First-principles data

formula, symmetry, case, functional, remark, result
NiTi2As (001) surface, No. 11, d_slab = 13.1 Å, r2SCAN+rVV10, -, work function φ 3.41 eV
alpha-caesium perrhenate (001) surface, -, d_slab = 14.7 Å, HSE06@PBE, -, "calculated direct gap Eg,dir 5.880 eV"
Ga2Co3Ge, No. 65, "Si incorporated on the Ge sublattice (SiGe), 1 in every 4 substituted", PBEsol, -, a-axis lattice constant 4.024 Å; b 12.10 Å; unit cell dimension c 2.829 Å; average bond length at the dopant site (8 nearest neighbors) 2.392 Å; ΔV/V (per-atom volumes) -1.021 %
Ga4NP2As (11-20) surface, No. 156, d_slab = 5.6 Å, LDA, doubtful: it includes the strain energy of another functional's geometry, surface energy σ 0.71 J m-2
Pd2TeSe2S (100) surface, No. 4, d_slab = 18.3 Å, r2SCAN, -, work function φ 4.46 eV
Cu5Pt4 (001) surface, No. 139, d_slab = 3.8 Å, WC, -, density of states within about 0.2 eV of the Fermi energy 0.967 states/eV per atom
AlGeTe3, -, "neutral vacant Ge site (VGe) in a sheet, 40-atom host supercell", r2SCAN, "doubtful: the moment doesn't fit the electron count, so bands are partly filled on this k-mesh", net spin magnetic moment per cell 1.007 μB; largest atomic spin magnetic moment 0.075 μB
TiHf3N4, No. 65, "Zr incorporated on the Hf sublattice (ZrHf) (site 2 of 2), with 16.7% zirconium", HSE06, -, density of states within about 0.4 eV of the Fermi energy 0.281 states/eV per atom
Ag3Au2Mg2, No. 12, -, OFR2, doubtful: it includes the strain energy of another functional's geometry, formation energy per atom -0.28 eV atom⁻¹
BiSr3S4, No. 139, "neutral vacant S site (VS) (next to 1 Bi and 5 Sr), 32-atom cell, chemical potentials of the pure elements", HSE06, doubtful: it includes the strain energy of another functional's geometry, energy of formation 2.40 eV
Hf4SnC2Se, P-6m2, "S substituting for Se, 1 in 4", HSE12s, -, density of states within about 0.4 eV of the Fermi energy 0.257 states/eV per atom
PdSbF6, Fm-3m, -, PET-MAD-S 1.6 (machine-learned potential), without LO-TO splitting, maximum zone-center phonon frequency (no LO-TO splitting) 543 1/cm